Computed values

## PbTh7 (#225)
r2SCAN results
n(Pb 6p) per atom summed over filled states: 2.6
DOS-weighted average of E − EF over occupied Pb 6p states: -2.07 eV

## CrBa2O3F (#129)
r2SCAN+U results
magnetic moment per atom: 0.00 μB/atom

## SnIr2Mg (#123)
r2SCAN results
ħω_p: 5.00 eV
vF,rms: 7.17 ×10⁵ m/s
resistivity–mean free path product (ρλ): 14.9 ×10⁻¹⁶ Ω m²
lowest plasma frequency ωp: 4.22 eV
largest principal value of ωp: 6.27 eV
resistivity × MFP along the best axis: 8.93 ×10⁻¹⁶ Ω m²

## CoFeTaSc (#216)
r2SCAN results
average volume of scandium atoms by Bader partitioning: 9.7 Å3
average volume of tantalum atoms by Bader partitioning: 16.4 Å3
average volume of iron atoms by Bader partitioning: 16.3 Å3
average volume of cobalt atoms by Bader partitioning: 16.2 Å3

## Ca2PuTiN4 (P2/m)
r2SCAN results
cell volume per atom: 13.2 Å³ per atom

## SnAg4Sr2Sb3 (#115)
r2SCAN+rVV10 results
cell volume per atom: 25.5 Å³ per atom

## Ga2Rh4Mg5 (#2)
r2SCAN results
enthalpy of formation: -0.55 eV per atom

## LaGeTeO6 (#149)
HSE06 results
max. abs. magnetic moment per Te atom (within atomic spheres): 0.14 Bohr magnetons
max. abs. magnetic moment per O atom (within atomic spheres): 0.12 Bohr magnetons

## Ir6Sc2C (#225)
r2SCAN results
n(Sc 3d) per atom summed over filled states: 1.9
DOS-weighted average of E − EF over occupied Sc 3d states: -2.89 eV
n(Ir 5d) per atom summed over filled states: 7.8
DOS-weighted average of E − EF over occupied Ir 5d states: -3.29 eV
n(C 2p) per atom summed over filled states: 3.3
DOS-weighted average of E − EF over occupied C 2p states: -7.01 eV

## Sc4CP2 (Pbam)
r2SCAN results
average volume of scandium atoms by Bader partitioning: 11.4 Å3
average volume of carbon atoms by Bader partitioning: 20.9 Å3
average volume of phosphorus atoms by Bader partitioning: 29.4 Å3

## Pt6Rh2Co (#69)
r2SCAN results
calculated band gap in the presence of spin-orbit coupling: 0.00 eV

## In2ScCa (#123)
r2SCAN results
imaginary dielectric function ε2 (interband only) at 3 eV: 11
imaginary dielectric function ε2 (interband only) at 5 eV: 5.3

## NiSi64 (R-3m)
r2SCAN shifted to the HSE06 gap results
n∞: 3.42
electronic part of the relative permittivity (εel): 11.7
n at 589 nm: 3.92
Δn (long-wavelength limit): 0.036
birefringence at a wavelength of 589 nm: 0.066
E_onset (direct absorption, α = 1/μm): 1.78 eV

## Al3TlK2F12 (#166)
r2SCAN shifted to the HSE06 gap results
RI at 589 nm (polarization ⊥ c): 1.47
refractive index nc at 589 nm: 1.48

## ScZr2Pd3 (P4/mmm)
r2SCAN results
cell volume per atom: 18.3 Å³ per atom

## La2GaAs (Cmcm)
r2SCAN+rVV10 results
R(450 nm): 38 %
R(550 nm): 41 %
R(633 nm): 40 %
R(650 nm): 40 %

## NdRhGe2 (Cmcm)
r2SCAN results
n(Nd 5d) per atom summed over filled states: 2.1
DOS-weighted average of E − EF over occupied Nd 5d states: -2.39 eV
n(Rh 4d) per atom summed over filled states: 8.4
DOS-weighted average of E − EF over occupied Rh 4d states: -2.88 eV
n(Ge 4s) per atom summed over filled states: 1.4
DOS-weighted average of E − EF over occupied Ge 4s states: -9.02 eV

## SnAgSeF (#129)
r2SCAN results
calculated smallest direct gap including spin–orbit coupling (SOC): 1.55 eV

## cesium hexahydroperoxostannate (#147)
HSE06 results
calculated band-gap energy: 4.89 eV

## HgKPS4 (#11)
HSE06 results
calculated band-gap energy: 2.37 eV

## SrNiIrP2 (I-4m2)
r2SCAN results
Sr 4d contribution to N(EF) in states per eV per Sr atom: 0.40
Ni 3d contribution to N(EF) in states per eV per Ni atom: 0.82
Ir 5d contribution to N(EF) in states per eV per Ir atom: 0.67
P 3p contribution to N(EF) in states per eV per P atom: 0.40

## C14H8Ag2N8 (#2)
r2SCAN+rVV10 results
hole density-of-states effective mass: 5.4 mₑ
valence band effective density of states Nv at 300 K: 3.1e+20 cm^-3
energy offset between the first and second valence bands: 0.02 eV

## Ir2ThSi2 (#129)
r2SCAN results
worst-axis ρ0λ: 47.2 ×10⁻¹⁶ Ω m²

## GaCu3Zr4 (#25)
r2SCAN results
cell volume per atom: 17.9 Å³ per atom